{"compound": "CaGa2GeO6", "space_group": "#148", "method": "HSE", "electron effective mass [electron masses]": 0.36}
{"compound": "In2PbMgCl6", "space_group": "R-3", "method": "GGA-PBEsol", "electron effective mass [electron masses]": 0.65}
{"compound": "P2S3", "space_group": "#14", "system": "constrained to the As2S3 lattice", "method": "rev-vdW-DF2", "electron effective mass [electron masses]": 1.03}
{"compound": "TiNBr", "space_group": "#166", "system": "(0001) plane strained biaxially by +0.75%", "method": "r2SCAN+rVV10", "electron effective mass [electron masses]": 1.30}
{"compound": "TiSiC2", "space_group": "#186", "method": "GGA-PBEsol", "electron effective mass [electron masses]": 0.36}
{"compound": "MgIn2HfN4", "space_group": "P2/m", "method": "GGA-PBEsol", "electron effective mass [electron masses]": 0.26}
{"compound": "Sn5Ge3O8", "space_group": "I4mm", "method": "mBJ", "electron effective mass [electron masses]": 0.32}
{"compound": "C2H9N4O4P", "space_group": "#9", "method": "optB88-vdW", "remark": "doubtful", "electron effective mass [electron masses]": 3.98}